Relaxed structures from a DFT study of the reaction N-AlCl2* + NH2 → N-AlCl(NH2)* + Cl (ligand's substitution by a radical; following N-H* + AlCl3 → N-AlCl2* + HCl; the grafted Al is bonded to one N and two NH2 of the surface) on AlN(10-10), with one NH2 on each top Al and one H on each top N

They can include metastable forms, forms that only their symmetry keeps from distorting, and reference structures, such as a clean host or a free molecule. Many lattices were held, and may come from another functional. Learned potentials proposed many of the starting structures, and made any amorphous part.

A slab (49 Al, 2 Cl, 37 H and 61 N atoms, net moment 1 μB), relaxed in r2SCAN+rVV10 with the first 72 atoms held:
149
Lattice="10.556 0 0 -4.6852 8.7729 0 0 0 30" pbc="T T F"
H 1.182 0.505 6
H 3.919 1.971 6
H 6.657 3.428 6
H -1.161 4.895 6
H 1.577 6.352 6
H 4.315 7.818 6
H 2.739 0.37 6.476
H 5.476 1.83 6.475
H 8.215 3.294 6.476
H 0.396 4.754 6.476
H 3.135 6.218 6.476
H 5.872 7.679 6.476
N 1.778 0.233 6.77
N 4.515 1.695 6.77
N 7.253 3.156 6.771
N -0.566 4.62 6.77
N 2.173 6.081 6.771
N 4.91 7.544 6.77
H 8.093 1.277 7.665
H 0.274 2.738 7.665
H 3.012 4.201 7.665
H 5.75 5.662 7.665
H -2.068 7.125 7.665
H 0.67 8.586 7.665
Al 1.391 0.721 8.49
Al 4.128 2.183 8.49
Al 6.866 3.645 8.49
Al -0.952 5.107 8.49
Al 1.786 6.569 8.49
Al 4.524 8.031 8.49
N 8.298 0.921 8.607
N 0.48 2.384 8.607
N 3.218 3.846 8.607
N 5.956 5.308 8.607
N -1.863 6.77 8.607
N 0.875 8.232 8.607
N 3.023 0.95 9.423
N 5.761 2.412 9.423
N -2.057 3.875 9.423
N 0.681 5.337 9.423
N 3.418 6.799 9.423
N -4.4 8.261 9.423
Al 6.633 0.752 9.457
Al 9.371 2.214 9.457
Al 1.553 3.676 9.457
Al 4.29 5.138 9.457
Al 7.028 6.6 9.457
Al -0.79 8.062 9.457
Al 0.003 0.001 11.213
N 6.924 0.212 11.232
Al 2.741 1.463 11.213
N -0.894 1.674 11.232
Al 5.479 2.925 11.213
N 1.843 3.136 11.232
Al -2.339 4.387 11.213
N 4.581 4.598 11.232
Al 0.398 5.849 11.213
N -3.237 6.06 11.232
Al 3.136 7.311 11.213
N -0.499 7.522 11.232
Al 5.278 0.001 12.131
N 1.648 0.213 12.116
Al 8.016 1.463 12.131
N 4.386 1.676 12.116
Al 0.198 2.925 12.131
N 7.124 3.138 12.116
Al 2.936 4.387 12.131
N -0.694 4.6 12.116
Al 5.673 5.849 12.131
N 2.043 6.062 12.116
Al -2.145 7.311 12.131
N 4.781 7.524 12.116
Al 1.371 0.735 13.904
N 8.297 0.942 13.918
Al 4.109 2.192 13.908
N 0.477 2.408 13.915
Al 6.843 3.657 13.904
N 3.215 3.866 13.919
Al -0.971 5.117 13.908
N 5.949 5.33 13.916
Al 1.766 6.58 13.904
N -1.867 6.789 13.918
Al 4.504 8.04 13.908
N 0.871 8.254 13.917
Al 6.651 0.734 14.811
N 3.015 0.942 14.805
Al -1.168 2.196 14.816
N 5.757 2.407 14.806
Al 1.569 3.652 14.817
N 8.488 3.866 14.798
Al 4.307 5.115 14.82
N 0.681 5.331 14.807
Al 7.04 6.579 14.816
N 3.407 6.787 14.809
Al -0.778 8.042 14.81
N -4.402 8.256 14.798
Al -0.001 0.035 16.571
N 6.927 0.207 16.601
Al 2.752 1.49 16.593
N -0.879 1.687 16.599
Al 5.446 2.931 16.592
N 1.838 3.13 16.602
Al 8.188 4.406 16.571
N 4.587 4.602 16.609
Al 0.392 5.865 16.585
N 7.304 6.057 16.601
Al 3.124 7.322 16.588
N -0.493 7.521 16.6
Al 5.265 0.032 17.443
N 1.668 0.191 17.429
N 7.129 3.107 17.428
N -0.707 4.597 17.396
N 4.789 7.531 17.4
Al 8.05 1.432 17.53
N 4.381 1.686 17.469
Al 0.198 2.943 17.538
Al 2.965 4.312 17.529
Al 5.662 5.862 17.538
N 2.067 6.011 17.474
Al -2.134 7.27 17.529
H -0.863 4.985 18.341
H 4.555 7.891 18.341
H 1.525 0.456 18.41
H 6.992 3.364 18.412
H 1.901 6.319 18.437
N 8.401 0.857 19.229
N 3.387 3.651 19.246
N -1.835 6.671 19.23
N 0.396 2.757 19.317
N 5.694 5.6 19.331
N 0.621 8.745 19.31
Al 4.304 1.849 19.392
H 9.325 1.181 19.519
H -2.58 6.047 19.533
H 4.026 4.352 19.643
H 0.1 7.997 19.761
H 1.533 8.763 19.757
H 0.989 2.147 19.863
H 2.564 3.658 19.853
H 6.026 4.814 19.875
H 5.696 6.417 19.931
H 7.786 1.163 19.977
H -0.199 3.269 19.956
H -1.765 7.358 19.975
Cl 2.745 0.949 20.683
Cl 5.919 2.637 20.702
N 2.982 4.278 22.107
H 3.865 4.768 22.3
H 3.167 3.332 22.464

A slab (49 Al, 2 Cl, 37 H and 61 N atoms, net moment 1 μB), relaxed in r2SCAN+rVV10 with the first 72 atoms held:
149
Lattice="10.556 0 0 -4.6852 8.7729 0 0 0 30" pbc="T T F"
H 1.182 0.505 6
H 3.919 1.971 6
H 6.657 3.428 6
H -1.161 4.895 6
H 1.577 6.352 6
H 4.315 7.818 6
H 2.739 0.37 6.476
H 5.476 1.83 6.475
H 8.215 3.294 6.476
H 0.396 4.754 6.475
H 3.135 6.218 6.476
H 5.872 7.679 6.476
N 1.778 0.233 6.77
N 4.515 1.695 6.77
N 7.253 3.156 6.771
N -0.566 4.62 6.77
N 2.173 6.081 6.771
N 4.91 7.544 6.77
H 8.093 1.277 7.665
H 0.274 2.738 7.665
H 3.012 4.201 7.665
H 5.75 5.662 7.665
H -2.068 7.125 7.665
H 0.67 8.586 7.665
Al 1.391 0.721 8.49
Al 4.128 2.183 8.49
Al 6.866 3.645 8.49
Al -0.952 5.107 8.49
Al 1.786 6.569 8.49
Al 4.524 8.031 8.49
N 8.298 0.921 8.607
N 0.48 2.384 8.607
N 3.218 3.846 8.607
N 5.956 5.308 8.607
N -1.863 6.77 8.607
N 0.875 8.232 8.607
N 3.023 0.95 9.423
N 5.761 2.412 9.423
N -2.057 3.875 9.423
N 0.681 5.337 9.423
N 3.418 6.799 9.423
N -4.4 8.261 9.423
Al 6.633 0.752 9.457
Al 9.371 2.214 9.457
Al 1.553 3.676 9.457
Al 4.29 5.138 9.457
Al 7.028 6.6 9.457
Al -0.79 8.062 9.457
Al 0.003 0.001 11.213
N 6.924 0.212 11.232
Al 2.741 1.463 11.213
N -0.894 1.674 11.232
Al 5.479 2.925 11.213
N 1.843 3.136 11.232
Al -2.339 4.387 11.213
N 4.581 4.598 11.232
Al 0.398 5.849 11.213
N -3.237 6.06 11.232
Al 3.136 7.311 11.213
N -0.499 7.522 11.232
Al 5.278 0.001 12.131
N 1.648 0.213 12.116
Al 8.016 1.463 12.131
N 4.386 1.676 12.116
Al 0.198 2.925 12.131
N 7.124 3.138 12.116
Al 2.936 4.387 12.131
N -0.694 4.6 12.116
Al 5.673 5.849 12.131
N 2.043 6.062 12.116
Al -2.145 7.311 12.131
N 4.781 7.524 12.116
Al 1.372 0.734 13.904
N 8.296 0.942 13.916
Al 4.109 2.193 13.908
N 0.476 2.407 13.914
Al 6.844 3.658 13.904
N 3.214 3.866 13.918
Al -0.971 5.117 13.909
N 5.951 5.331 13.916
Al 1.763 6.579 13.903
N -1.867 6.789 13.919
Al 4.504 8.04 13.907
N 0.87 8.254 13.914
Al 6.648 0.736 14.805
N 3.015 0.942 14.806
Al -1.169 2.196 14.813
N 5.757 2.41 14.807
Al 1.569 3.652 14.818
N 8.488 3.867 14.804
Al 4.308 5.115 14.817
N 0.679 5.331 14.812
Al -3.513 6.576 14.822
N 3.406 6.786 14.802
Al -0.778 8.042 14.812
N -4.401 8.252 14.799
Al 0.003 0.032 16.569
N 6.921 0.205 16.589
Al 2.753 1.487 16.594
N -0.879 1.682 16.593
Al 5.45 2.936 16.594
N 1.841 3.129 16.602
Al 8.187 4.398 16.581
N 4.589 4.607 16.605
Al 0.387 5.867 16.591
N 7.308 6.053 16.613
Al 3.115 7.323 16.575
N -0.493 7.525 16.601
Al 5.263 0.038 17.447
N 1.67 0.184 17.433
N 7.129 3.095 17.442
N -0.705 4.59 17.405
N 4.778 7.533 17.391
Al 8.05 1.419 17.519
N 4.379 1.694 17.469
Al 0.205 2.929 17.537
Al 2.969 4.313 17.524
Al 5.662 5.867 17.539
N 2.067 6.011 17.469
Al -2.128 7.264 17.553
H 4.542 7.856 18.34
H 1.508 0.472 18.404
H 7.064 3.373 18.432
H -0.824 4.903 18.376
H 1.897 6.328 18.429
N 8.335 0.806 19.231
N 3.416 3.682 19.248
N 5.373 0.046 19.319
N 0.426 2.738 19.312
N 5.626 5.59 19.343
N -1.763 6.796 19.27
Al 4.346 1.882 19.382
H 9.319 0.923 19.478
H 4.075 4.406 19.595
H 6.332 0.017 19.672
H -2.136 5.937 19.664
H 1.049 2.139 19.837
H 6.345 5.037 19.805
H 0.16 8.08 19.784
H 7.889 1.389 19.937
H -0.342 3.003 19.923
H 2.592 3.672 19.85
H 5.571 6.449 19.884
H -1.897 7.501 19.989
Cl 2.816 1.011 20.732
N 5.592 2.57 20.684
Cl 7.932 3.717 20.732
H 5.397 3.438 21.174
H 6.042 1.941 21.344

A slab (49 Al, 2 Cl, 37 H and 61 N atoms, net moment 1 μB), relaxed in r2SCAN+rVV10 with the first 72 atoms held:
149
Lattice="10.556 0 0 -4.6852 8.7729 0 0 0 30" pbc="T T F"
H 1.182 0.505 6
H 3.919 1.971 6
H 6.657 3.428 6
H -1.161 4.895 6
H 1.577 6.352 6
H 4.315 7.818 6
H 2.739 0.37 6.476
H 5.476 1.83 6.475
H 8.215 3.294 6.476
H 0.396 4.754 6.475
H 3.135 6.218 6.476
H 5.872 7.679 6.476
N 1.778 0.233 6.77
N 4.515 1.695 6.77
N 7.253 3.156 6.771
N -0.566 4.62 6.77
N 2.173 6.081 6.771
N 4.91 7.544 6.77
H 8.093 1.277 7.665
H 0.274 2.738 7.665
H 3.012 4.201 7.665
H 5.75 5.662 7.665
H -2.068 7.125 7.665
H 0.67 8.586 7.665
Al 1.391 0.721 8.49
Al 4.128 2.183 8.49
Al 6.866 3.645 8.49
Al -0.952 5.107 8.49
Al 1.786 6.569 8.49
Al 4.524 8.031 8.49
N 8.298 0.921 8.607
N 0.48 2.384 8.607
N 3.218 3.846 8.607
N 5.956 5.308 8.607
N -1.863 6.77 8.607
N 0.875 8.232 8.607
N 3.023 0.95 9.423
N 5.761 2.412 9.423
N -2.057 3.875 9.423
N 0.681 5.337 9.423
N 3.418 6.799 9.423
N -4.4 8.261 9.423
Al 6.633 0.752 9.457
Al 9.371 2.214 9.457
Al 1.553 3.676 9.457
Al 4.29 5.138 9.457
Al 7.028 6.6 9.457
Al -0.79 8.062 9.457
Al 0.003 0.001 11.213
N 6.924 0.212 11.232
Al 2.741 1.463 11.213
N -0.894 1.674 11.232
Al 5.479 2.925 11.213
N 1.843 3.136 11.232
Al -2.339 4.387 11.213
N 4.581 4.598 11.232
Al 0.398 5.849 11.213
N -3.237 6.06 11.232
Al 3.136 7.311 11.213
N -0.499 7.522 11.232
Al 5.278 0.001 12.131
N 1.648 0.213 12.116
Al 8.016 1.463 12.131
N 4.386 1.676 12.116
Al 0.198 2.925 12.131
N 7.124 3.138 12.116
Al 2.936 4.387 12.131
N -0.694 4.6 12.116
Al 5.673 5.849 12.131
N 2.043 6.062 12.116
Al -2.145 7.311 12.131
N 4.781 7.524 12.116
Al 1.373 0.736 13.902
N 8.291 0.94 13.917
Al 4.111 2.193 13.909
N 0.478 2.409 13.914
Al 6.844 3.654 13.908
N 3.218 3.87 13.922
Al -0.971 5.117 13.909
N 5.948 5.326 13.913
Al 1.764 6.579 13.909
N -1.86 6.791 13.913
Al 4.499 8.04 13.904
N 0.872 8.254 13.922
Al 6.647 0.737 14.821
N 3.018 0.939 14.801
Al -1.172 2.197 14.809
N 5.752 2.411 14.812
Al 1.569 3.658 14.813
N -2.064 3.867 14.799
Al 4.313 5.116 14.828
N 0.673 5.334 14.821
Al -3.511 6.577 14.791
N 3.407 6.785 14.81
Al -0.775 8.04 14.815
N -4.403 8.251 14.785
Al -0.019 0.035 16.55
N 6.917 0.205 16.614
Al 2.758 1.502 16.584
N -0.892 1.682 16.586
Al 5.455 2.927 16.611
N 1.854 3.145 16.589
Al 8.201 4.387 16.585
N 4.609 4.617 16.635
Al 0.386 5.855 16.61
N -3.226 6.051 16.563
Al 3.122 7.327 16.587
N -0.502 7.514 16.622
N 1.65 0.208 17.391
N 7.135 3.107 17.429
N -0.697 4.58 17.436
N 4.794 7.513 17.396
Al 5.254 0.039 17.47
Al 8.041 1.44 17.538
N 4.367 1.689 17.475
Al 0.22 2.909 17.523
Al 2.973 4.328 17.527
Al 5.715 5.883 17.506
N 2.067 6.02 17.471
Al -2.171 7.299 17.476
H 4.573 7.942 18.319
H 1.486 0.489 18.364
H 6.931 3.313 18.426
H -0.882 4.747 18.44
H 1.896 6.334 18.431
N 8.477 0.791 19.196
N 0.489 2.614 19.269
N 3.308 3.703 19.268
N 6.148 5.771 19.307
N -2.177 6.944 19.283
N 0.64 8.733 19.328
Al 4.383 1.937 19.407
H 9.331 1.256 19.515
H 2.389 3.566 19.707
H 1.086 1.973 19.773
H 3.822 4.364 19.848
H 6.758 5.089 19.771
H -1.937 6.073 19.792
H 0 8.111 19.816
H 1.529 8.659 19.809
H -0.142 3.068 19.932
H 7.858 0.832 19.994
H 5.786 6.415 20.003
H -2.371 7.681 19.959
N 5.801 2.787 20.148
H 6.693 2.403 20.429
Cl -1.857 4.237 20.652
Cl 2.87 1.019 20.769
H 5.637 3.552 20.79

A slab (49 Al, 2 Cl, 37 H and 61 N atoms, net moment 1 μB), relaxed in r2SCAN+rVV10 with the first 72 atoms held:
149
Lattice="10.556 0 0 -4.6852 8.7729 0 0 0 30" pbc="T T F"
H 1.182 0.505 6
H 3.919 1.971 6
H 6.657 3.428 6
H -1.161 4.895 6
H 1.577 6.352 6
H 4.315 7.818 6
H 2.739 0.37 6.476
H 5.476 1.83 6.475
H 8.215 3.294 6.476
H 0.396 4.754 6.475
H 3.135 6.218 6.476
H 5.872 7.679 6.476
N 1.778 0.233 6.77
N 4.515 1.695 6.77
N 7.253 3.156 6.771
N -0.566 4.62 6.77
N 2.173 6.081 6.771
N 4.91 7.544 6.77
H 8.093 1.277 7.665
H 0.274 2.738 7.665
H 3.012 4.201 7.665
H 5.75 5.662 7.665
H -2.068 7.125 7.665
H 0.67 8.586 7.665
Al 1.391 0.721 8.49
Al 4.128 2.183 8.49
Al 6.866 3.645 8.49
Al -0.952 5.107 8.49
Al 1.786 6.569 8.49
Al 4.524 8.031 8.49
N 8.298 0.921 8.607
N 0.48 2.384 8.607
N 3.218 3.846 8.607
N 5.956 5.308 8.607
N -1.863 6.77 8.607
N 0.875 8.232 8.607
N 3.023 0.95 9.423
N 5.761 2.412 9.423
N -2.057 3.875 9.423
N 0.681 5.337 9.423
N 3.418 6.799 9.423
N -4.4 8.261 9.423
Al 6.633 0.752 9.457
Al 9.371 2.214 9.457
Al 1.553 3.676 9.457
Al 4.29 5.138 9.457
Al 7.028 6.6 9.457
Al -0.79 8.062 9.457
Al 0.003 0.001 11.213
N 6.924 0.212 11.232
Al 2.741 1.463 11.213
N -0.894 1.674 11.232
Al 5.479 2.925 11.213
N 1.843 3.136 11.232
Al -2.339 4.387 11.213
N 4.581 4.598 11.232
Al 0.398 5.849 11.213
N -3.237 6.06 11.232
Al 3.136 7.311 11.213
N -0.499 7.522 11.232
Al 5.278 0.001 12.131
N 1.648 0.213 12.116
Al 8.016 1.463 12.131
N 4.386 1.676 12.116
Al 0.198 2.925 12.131
N 7.124 3.138 12.116
Al 2.936 4.387 12.131
N -0.694 4.6 12.116
Al 5.673 5.849 12.131
N 2.043 6.062 12.116
Al -2.145 7.311 12.131
N 4.781 7.524 12.116
Al 1.37 0.734 13.902
N 8.286 0.935 13.919
Al 4.11 2.192 13.902
N 0.474 2.408 13.915
Al 6.853 3.66 13.896
N 3.215 3.872 13.923
Al -0.965 5.121 13.907
N 5.945 5.329 13.915
Al 1.765 6.583 13.915
N -1.856 6.794 13.913
Al 4.497 8.04 13.909
N 0.87 8.252 13.921
Al 6.644 0.724 14.827
N 3.017 0.937 14.794
Al 9.38 2.188 14.81
N 5.766 2.409 14.778
Al 1.561 3.662 14.812
N -2.056 3.866 14.789
Al 4.302 5.126 14.825
N 0.674 5.342 14.831
Al -3.509 6.585 14.786
N 3.405 6.795 14.836
Al -0.77 8.039 14.826
N -4.409 8.253 14.792
Al 5.472 2.963 16.539
N -3.212 6.06 16.546
Al 10.54 0.025 16.568
N 6.895 0.184 16.63
Al 2.743 1.51 16.564
N 9.639 1.659 16.59
N 1.827 3.144 16.583
Al -2.337 4.404 16.566
N 4.589 4.623 16.63
Al 0.393 5.858 16.627
Al 3.126 7.321 16.631
N -0.489 7.524 16.641
N 1.661 0.212 17.394
N 4.388 1.749 17.384
N 7.132 3.132 17.385
N -0.689 4.575 17.441
N 4.807 7.502 17.444
Al 5.226 0.076 17.507
Al 8.002 1.441 17.545
Al 0.186 2.88 17.519
Al 2.961 4.297 17.542
Al 5.735 5.853 17.489
N 2.073 6.003 17.516
Al -2.163 7.297 17.502
H 1.453 0.444 18.374
H 6.97 3.356 18.378
H -0.918 4.73 18.441
H 4.796 7.818 18.431
H 1.894 6.307 18.478
N 7.934 1.064 19.305
Al 4.44 2.084 19.252
N 0.555 2.526 19.265
N 3.093 3.468 19.253
N 6.194 5.592 19.259
N -2.105 6.997 19.298
N 4.935 0.165 19.413
H 2.071 3.066 19.381
H 8.477 0.307 19.716
H 0.423 1.59 19.661
H 6.894 4.965 19.676
H -0.443 8.256 19.745
H -1.812 6.157 19.812
H 8.229 1.872 19.861
H -0.009 3.115 19.888
H -2.749 7.526 19.9
H 5.764 0.127 20.009
H 5.918 6.301 19.957
H 3.245 4.075 20.058
N 5.627 2.886 20.313
H 6.506 2.506 20.635
Cl -1.822 4.171 20.572
Cl 5.832 8.36 20.551
H 5.432 3.732 20.83

A slab (49 Al, 2 Cl, 37 H and 61 N atoms, net moment 1 μB), relaxed in r2SCAN+rVV10 with the first 72 atoms held:
149
Lattice="10.556 0 0 -4.6852 8.7729 0 0 0 30" pbc="T T F"
H 1.182 0.505 6
H 3.919 1.971 6
H 6.657 3.428 6
H -1.161 4.895 6
H 1.577 6.352 6
H 4.315 7.818 6
H 2.739 0.37 6.476
H 5.476 1.83 6.475
H 8.215 3.294 6.476
H 0.396 4.754 6.475
H 3.135 6.218 6.476
H 5.872 7.679 6.476
N 1.778 0.233 6.77
N 4.515 1.695 6.77
N 7.253 3.156 6.771
N -0.566 4.62 6.77
N 2.173 6.081 6.771
N 4.91 7.544 6.77
H 8.093 1.277 7.665
H 0.274 2.738 7.665
H 3.012 4.201 7.665
H 5.75 5.662 7.665
H -2.068 7.125 7.665
H 0.67 8.586 7.665
Al 1.391 0.721 8.49
Al 4.128 2.183 8.49
Al 6.866 3.645 8.49
Al -0.952 5.107 8.49
Al 1.786 6.569 8.49
Al 4.524 8.031 8.49
N 8.298 0.921 8.607
N 0.48 2.384 8.607
N 3.218 3.846 8.607
N 5.956 5.308 8.607
N -1.863 6.77 8.607
N 0.875 8.232 8.607
N 3.023 0.95 9.423
N 5.761 2.412 9.423
N -2.057 3.875 9.423
N 0.681 5.337 9.423
N 3.418 6.799 9.423
N -4.4 8.261 9.423
Al 6.633 0.752 9.457
Al 9.371 2.214 9.457
Al 1.553 3.676 9.457
Al 4.29 5.138 9.457
Al 7.028 6.6 9.457
Al -0.79 8.062 9.457
Al 0.003 0.001 11.213
N 6.924 0.212 11.232
Al 2.741 1.463 11.213
N -0.894 1.674 11.232
Al 5.479 2.925 11.213
N 1.843 3.136 11.232
Al -2.339 4.387 11.213
N 4.581 4.598 11.232
Al 0.398 5.849 11.213
N -3.237 6.06 11.232
Al 3.136 7.311 11.213
N -0.499 7.522 11.232
Al 5.278 0.001 12.131
N 1.648 0.213 12.116
Al 8.016 1.463 12.131
N 4.386 1.676 12.116
Al 0.198 2.925 12.131
N 7.124 3.138 12.116
Al 2.936 4.387 12.131
N -0.694 4.6 12.116
Al 5.673 5.849 12.131
N 2.043 6.062 12.116
Al -2.145 7.311 12.131
N 4.781 7.524 12.116
Al 1.368 0.731 13.902
N 8.286 0.935 13.918
Al 4.108 2.192 13.899
N 0.472 2.405 13.914
Al 6.853 3.662 13.894
N 3.211 3.87 13.921
Al -0.965 5.123 13.907
N 5.947 5.332 13.921
Al 1.763 6.584 13.913
N -1.86 6.794 13.92
Al 4.498 8.039 13.91
N 0.869 8.252 13.92
Al 6.645 0.721 14.826
N 3.017 0.936 14.79
Al 9.378 2.188 14.808
N 5.767 2.406 14.768
Al 1.557 3.661 14.81
N -2.056 3.869 14.788
Al 4.295 5.128 14.817
N 0.673 5.342 14.831
Al -3.508 6.584 14.808
N 3.401 6.797 14.832
Al -0.769 8.039 14.83
N 6.148 8.251 14.796
Al 5.469 2.97 16.518
Al 10.537 0.016 16.573
N 6.895 0.184 16.633
Al 2.739 1.507 16.555
N 9.633 1.652 16.585
N 1.817 3.137 16.582
Al -2.332 4.41 16.563
N 4.573 4.618 16.613
Al 0.392 5.862 16.628
N -3.214 6.064 16.588
Al 3.123 7.318 16.629
N -0.479 7.532 16.643
N 1.659 0.216 17.391
N 4.386 1.762 17.369
N 7.13 3.136 17.364
N -0.683 4.568 17.441
N 4.802 7.491 17.439
Al 5.23 0.089 17.516
Al 7.998 1.446 17.539
Al 0.178 2.868 17.518
Al 2.951 4.288 17.531
Al 5.712 5.835 17.493
N 2.073 5.997 17.518
Al -2.142 7.309 17.544
H 6.986 3.403 18.345
H 1.476 0.466 18.369
H -0.924 4.736 18.437
H 4.8 7.792 18.437
H 1.896 6.301 18.48
Al 4.451 2.105 19.22
N 7.911 1.103 19.303
N 0.521 2.457 19.263
N 3.066 3.446 19.255
N 6.01 5.369 19.271
N -1.917 7.135 19.329
N 4.918 0.229 19.426
H 2.065 3.025 19.381
H 0.344 1.517 19.629
H 6.926 5.071 19.644
H -0.537 8.319 19.649
H 8.346 0.28 19.713
H -1.623 6.275 19.794
H 8.286 1.868 19.869
H -0.022 3.055 19.895
H -2.709 7.475 19.883
H 3.2 4.071 20.049
H 5.581 5.948 20.003
H 5.693 0.117 20.076
N 5.633 3.038 20.248
H 6.603 2.809 20.443
Cl -1.849 4.175 20.53
Cl 5.664 8.125 20.484
H 5.318 3.683 20.961

A slab (49 Al, 2 Cl, 37 H and 61 N atoms, net moment 1 μB), relaxed in r2SCAN+rVV10 with the first 72 atoms held:
149
Lattice="10.556 0 0 -4.6852 8.7729 0 0 0 30" pbc="T T F"
H 1.182 0.505 6
H 3.919 1.971 6
H 6.657 3.428 6
H -1.161 4.895 6
H 1.577 6.352 6
H 4.315 7.818 6
H 2.739 0.37 6.476
H 5.476 1.83 6.475
H 8.215 3.294 6.476
H 0.396 4.754 6.475
H 3.135 6.218 6.476
H 5.872 7.679 6.476
N 1.778 0.233 6.77
N 4.515 1.695 6.77
N 7.253 3.156 6.771
N -0.566 4.62 6.77
N 2.173 6.081 6.771
N 4.91 7.544 6.77
H 8.093 1.277 7.665
H 0.274 2.738 7.665
H 3.012 4.201 7.665
H 5.75 5.662 7.665
H -2.068 7.125 7.665
H 0.67 8.586 7.665
Al 1.391 0.721 8.49
Al 4.128 2.183 8.49
Al 6.866 3.645 8.49
Al -0.952 5.107 8.49
Al 1.786 6.569 8.49
Al 4.524 8.031 8.49
N 8.298 0.921 8.607
N 0.48 2.384 8.607
N 3.218 3.846 8.607
N 5.956 5.308 8.607
N -1.863 6.77 8.607
N 0.875 8.232 8.607
N 3.023 0.95 9.423
N 5.761 2.412 9.423
N -2.057 3.875 9.423
N 0.681 5.337 9.423
N 3.418 6.799 9.423
N -4.4 8.261 9.423
Al 6.633 0.752 9.457
Al 9.371 2.214 9.457
Al 1.553 3.676 9.457
Al 4.29 5.138 9.457
Al 7.028 6.6 9.457
Al -0.79 8.062 9.457
Al 0.003 0.001 11.213
N 6.924 0.212 11.232
Al 2.741 1.463 11.213
N -0.894 1.674 11.232
Al 5.479 2.925 11.213
N 1.843 3.136 11.232
Al -2.339 4.387 11.213
N 4.581 4.598 11.232
Al 0.398 5.849 11.213
N -3.237 6.06 11.232
Al 3.136 7.311 11.213
N -0.499 7.522 11.232
Al 5.278 0.001 12.131
N 1.648 0.213 12.116
Al 8.016 1.463 12.131
N 4.386 1.676 12.116
Al 0.198 2.925 12.131
N 7.124 3.138 12.116
Al 2.936 4.387 12.131
N -0.694 4.6 12.116
Al 5.673 5.849 12.131
N 2.043 6.062 12.116
Al -2.145 7.311 12.131
N 4.781 7.524 12.116
Al 1.37 0.735 13.904
N 8.296 0.942 13.92
Al 4.109 2.193 13.908
N 0.474 2.407 13.917
Al 6.843 3.656 13.904
N 3.215 3.866 13.919
Al -0.971 5.117 13.907
N 5.949 5.33 13.914
Al 1.767 6.582 13.903
N -1.867 6.789 13.916
Al 4.503 8.041 13.909
N 0.872 8.255 13.915
Al 6.649 0.734 14.812
N 3.012 0.944 14.807
Al -1.168 2.192 14.822
N 5.756 2.407 14.807
Al 1.569 3.652 14.817
N 8.49 3.863 14.8
Al 4.308 5.116 14.818
N 0.682 5.331 14.803
Al 7.039 6.58 14.813
N 3.408 6.789 14.812
Al -0.778 8.044 14.805
N -4.404 8.257 14.803
Al 0.006 0.03 16.581
N 6.92 0.21 16.602
Al 2.744 1.491 16.593
N -0.88 1.681 16.614
Al 5.448 2.929 16.594
N 1.834 3.135 16.605
Al 8.186 4.404 16.57
N 4.59 4.599 16.603
Al 0.398 5.872 16.576
N 7.305 6.054 16.594
Al 3.124 7.33 16.591
N -0.49 7.523 16.589
Al 5.255 0.036 17.447
N 1.677 0.185 17.442
N 7.132 3.102 17.434
N -0.703 4.607 17.392
N 4.792 7.528 17.405
N 4.371 1.691 17.469
Al 0.191 2.946 17.538
Al 2.979 4.32 17.524
Al 5.666 5.848 17.538
N 2.069 6.014 17.47
Al -2.127 7.26 17.519
Al 8.047 1.424 17.553
H -0.837 4.981 18.342
H 1.481 0.394 18.431
H 6.984 3.394 18.406
H 1.902 6.331 18.43
H 4.593 7.808 18.373
N 3.257 3.599 19.249
N -1.777 6.687 19.232
N 8.242 0.858 19.268
N 0.44 2.824 19.343
N 5.697 5.558 19.314
N 0.497 8.717 19.319
Al 4.232 1.824 19.383
H -2.415 5.928 19.478
H 2.289 3.463 19.602
H 9.169 0.72 19.662
H -0.017 7.904 19.664
H 0.523 1.919 19.801
H 3.731 4.28 19.844
H 5.866 4.711 19.84
H 1.4 8.739 19.793
H -0.263 3.321 19.883
H 5.898 6.348 19.922
H -2.026 7.38 19.936
H 7.713 1.337 19.99
N 2.972 1.176 20.692
Cl 5.809 2.604 20.732
Cl -3.962 8.647 20.738
H 2.365 1.821 21.189
H 3.243 0.447 21.345
